Computed values

PBEsol run on copper grain-boundary diffusion along the CSL Σ5 (210)[001] symmetric tilt boundary in face-centred cubic rhodium (remark: the same calculation in r2SCAN missed its lab check) finished: ΔE for moving the solute from its most stable bulk Rh site to the segregation site (negative = downhill) = -0.26 eV
PBEsol run on Cl diffusion along the coincidence-site-lattice interface between Rh(111) and Al-terminated α-Al2O3(0001), near-coincidence 3:1 cell, rotated through 30°, Al2O3 layer under -2.2% and -2.2% in-plane strain (remark: the same calculation in r2SCAN missed its lab check; an idealized interface; the cell's two interfaces act on each other across the thin layer) finished: ΔE for moving the solute from its most stable bulk Rh site to the segregation site (negative = downhill) = -1.99 eV
RPBE run on Cu diffusion along the Rh(111)/N-terminated TiN(111) coincidence interface, near-coincidence 16:13 cell, rotated through 13.9°, TiN layer under -0.4% and -0.4% in-plane strain (remark: the same calculation in r2SCAN missed its lab check; an idealized interface) finished: ΔE for moving the solute from its most stable bulk Rh site to the segregation site (negative = downhill) = -0.46 eV